| Crystal | Symmetry | System | Theory | Remark | Result | observed |
|---|---|---|---|---|---|---|
| Zn4Pt2Ba(100) slab | P42/mnm | 3.9 Å film | HSE | - | computed VBM–CBM gap 0.0 eV | - |
| C3Se2Cl4 | P21/m | V_{C}[0] defect (next to 2 C), 36-atom cell | r2SCAN+D3(BJ) | doubtful | computed widest band gap in the vicinity of the Fermi level 0.645 eV; computed energy separation between the highest filled and lowest empty states 0.523 eV | - |
| AgNiSrGe(100) slab | P4/nmm | 5.9 Å film | PET-OMat-S (machine-learned potential) | - | E_surf 0.6 J/m^2 | - |
| ZrTeS4 | - | neutral Te vacancy in a sheet, 36-atom cell, from the pure elements | TM | doubtful: it includes the strain energy of another functional's geometry | E_f 3.3 eV | - |
| Sc4AsS4 | I4/m | Ge substituting for As, 1 in 4 | PET-MAD-S 1.6 (machine-learned potential) | - | substitutional energy 1.8 eV | - |
| SrO | P63/mmc | (10-11) surface, 6.0 Å film | HSE | - | computed lowest direct band-gap energy E_dir 2.959 eV | bulk SrO (NaCl structure, Fm-3m): smallest direct gap = 5.79 eV (2 K, at X) |
| PtK2I4 | P4/mmm | - | GGA-PBEsol | - | electron band mass 0.55 m_0 | - |
| Al3MnY3Ge2(10-10) slab | P-62m | 17.9 Å film | r²SCAN | not the ground state; doubtful | magnetization M 0.3 Bohr magnetons per atom | - |
| Sn4NiCo(11-20) slab | R-3m | 4.3 Å film | LDA | - | work function Φ 4.6 eV | - |
| GeTe2 | C2/c | (001) surface, 20.1 Å film | r2SCAN+D3(BJ)-ATM+SOC | - | VBM depth below vacuum 5.3 eV | - |
| Sn4Cu2Ni | R-3m | - | HSE | doubtful: it includes the strain energy of another functional's geometry | formation energy per atom 0.0 eV per atom | - |
| Y4CSb2 | Fmmm | - | r2SCAN+SOC | - | density of states N(E) averaged over approximately EF ± 0.4 eV 0.691 states/eV per atom | - |